First-principles data

r²SCAN-D4//ωB97X-D3(BJ) predicts that the gas-phase dissociative electron attachment e⁻ + AlMe(OMe)2 → AlMe(OMe) + OCH3⁻ (remark: not checked against measurements) has a thermochemical threshold E_th(0 K) of 3.23 eV.
B3LYP-D4/C-PCM with no outer waters predicts that [HfCl(H2O)7]³⁺ dissolved in water (dodecahedral, singlet) has an internuclear distance between the most positively charged H and the O bonded to it of 0.972 Å, a zero-point vibrational energy of 467.3 kJ mol⁻¹ and a Hf coordination number of 8.
DD-PBE0 on HSE06 geometries predicts that Fe on Si's site in alpha-quartz SiO2 (P3221) (charge +1, spin 3/2, about C2 symmetry, nucleus: O with 2 Si at 1.60 to 1.63 Å, 3.5 Å from the atom with the most spin, mean of 2 alike) has a ¹⁷O hyperfine coupling (A_xx + A_yy + A_zz)/3 of -0.98 MHz, a ¹⁷O dipolar hyperfine coupling T (A∥ = a_iso + 2T) of -0.28 MHz, a ¹⁷O quadrupole coupling constant of -5.54 MHz and a Voronoi spin population of the atom of 0.001 electrons.
vdW-DF2 gives C6H5NH2 adsorbed on bare Co(0001) (coverage 1.19 per nm², intact) a d_min(N_ads-Co_surf) of 2.30 Å.
rev-vdW-DF2 predicts that CH3C(CH2)OH_ads on rhodium (211) (remark: this method missed its lab check) has a binding energy to the surface (negative if bound) of -1.79 eV and a reaction energy to form it from the gases CH4, H2O and H2 of 1.55 eV.
LAK on r²SCAN geometries gives a Ga atom (bonded to 4 O; 2.66 Å from the defect) at interstitial H (charge -1; as H on metal; nearest metals Ga at 1.6 Å, Ga at 2.4 Å, Ga at 2.7 Å, Ga at 2.8 Å and Zn at 3.4 Å) in non-crystalline In–Ga–Zn oxide with [In]:[Ga]:[Zn] = 1:2:1 (remark: such values missed their lab check; a learned potential made the glass; usually not the lowest form at this charge) a quadrupole interaction constant C_Q of the ⁷¹Ga nucleus of 12.9 MHz.
r²SCAN on HSE06 geometries predicts that Li on Ga's site in wurtzite GaN (P63mc) (charge -1, spin 1/2, about C3v symmetry, nucleus: Li with 3 N at 1.96 Å, part of the defect, 2.45 Å from the atom with the most spin) has an a_iso(⁷Li) of -6.54 MHz, a dipolar HFCC A_dip of ⁷Li (A∥ = A_iso + 2A_dip) of 2.10 MHz, a nuclear quadrupole coupling constant of lithium-7 of -0.40 MHz and a Voronoi spin population of the atom of 0.014 electrons.
RPBE//rev-vdW-DF2 predicts that the reaction Ru(acac)2(CO)2* → Ru(acac)(CO)2* + acac* on Ru(0001) precovered with 1.3 acac per nm² (1.59 nm² cell, acac: acetylacetonate) (remark: the barrier may be too high, as the path starts above the reactants' lowest state; the saddle is mainly another motion than the bond's breaking; the reactant is unbound in this method, so this means little) has an energy barrier for the surface reaction from the adsorbed initial state of 0.68 eV.
r²SCAN+rVV10 predicts that the reaction 1/2 H2(g) → H(surface) on initially bare Cu(111), after adsorbing 18.2 H per nm² (0.66 nm² cell) (remark: this method missed its lab check) has an avg. reaction energy, zero to current coverage of -0.24 eV and an incremental reaction energy, averaged from 13.7 per nm² up to this coverage of 0.02 eV.
LAK on r²SCAN geometries predicts that an O atom (bonded to 3 In at 2.07 to 2.16 Å) in non-crystalline In–Ga–Zn oxide with [In]:[Ga]:[Zn] = 5:1:3 (defect-free, quenched sample 2) (remark: such values missed their lab check; a learned potential made the glass) has a ¹⁷O C_Q of 3.70 MHz.
transition-state theory on r²SCAN+rVV10 predicts that dicarbonyl(methylcyclopentadienyl)(nitrosyl)molybdenum adsorbed on a full inhibitor layer of acetic acid (bound by AcOH + NH2* → C2H3O2* + NH3; 4.3 per nm²), less one molecule per cell, on a-Si3N4 with 4.3 NH2/nm² and 4.3 NH/nm² (1.16 nm² cell) (remark: not checked against measurements; one patch of a glass that a learned potential made; the slab has a lower form; with estimated vibrations) has an Arrhenius parameter E_a of molecular desorption at 250 °C of 0.75 eV, a log10 of the frequency factor for molecular desorption in s⁻¹ at 250 °C of 17.9, a log10 of the first-order rate constant for molecular desorption in s⁻¹ at 150 °C of 8.9, a log10 of the first-order rate constant for molecular desorption in s⁻¹ at 250 °C of 10.7 and a log10 of the first-order rate constant for molecular desorption in s⁻¹ at 350 °C of 11.8.
r²SCAN+rVV10 gives one Ti atom on free-standing monolayer 1H-WS2 with one S vacancy in the upper face (at the transition state for passing through) a sheet distortion energy (E_dist) of 6.18 eV.